Calculated properties

Be1 Mg1 Te2 [Pca21]; HSE06; calculated least direct gap: 3.10 eV; calculated band gap with spin-orbit coupling: 2.82 eV
calcium tetrafluoroborate (Ca(BF4)2) [I41/acd]; HSE06; calculated least direct gap: 10.76 eV
Cu2WTe2Se2 [Fmm2]; HSE06; calculated least direct gap: 1.40 eV; calculated band gap with spin-orbit coupling: 1.23 eV
As1 N1 Th1 Zn1 [Pmmn]; HSE06; calculated least direct gap: 1.40 eV; calculated band gap with spin-orbit coupling: 1.36 eV
hafnium germanate (HfGeO4) [C2]; HSEsol; calculated least direct gap: 5.06 eV; calculated band gap with spin-orbit coupling: 5.04 eV; density: 8.61 g/cm³; energy above competing phases: 48 meV/atom
Br2 Hg1 Mg2 S2 [C2/m]; HSE06; calculated least direct gap: 3.68 eV; density: 4.18 g/cm³; energy above competing phases: 11 meV/atom
yttrium oxyborate (Y3BO6) [Pnma]; HSE06; calculated least direct gap: 6.41 eV; density: 4.76 g/cm³; energy above competing phases: 94 meV/atom
N4 Si2 W1 [P63/mmc]; r2SCANh; calculated least direct gap: 3.03 eV; calculated band gap with spin-orbit coupling: 2.57 eV; density: 6.75 g/cm³; energy above competing phases: -79 meV/atom
Cu3 Li1 O6 Zr2 [P63/mcm]; HSE06; calculated least direct gap: 3.67 eV; calculated band gap with spin-orbit coupling: 3.55 eV
Ge3 O12 Sb4 [I-43d]; HSE06; calculated least direct gap: 4.92 eV; calculated band gap with spin-orbit coupling: 4.87 eV; density: 4.95 g/cm³; energy above competing phases: -7 meV/atom
Br6 Li2 Se1 [P42/mnm]; HSEsol; calculated least direct gap: 2.54 eV; calculated band gap with spin-orbit coupling: 2.25 eV; density: 4.13 g/cm³; energy above competing phases: 72 meV/atom
Cl1 F6 La1 Ti1 [Pnma]; HSE06; calculated least direct gap: 4.51 eV; calculated band gap with spin-orbit coupling: 4.48 eV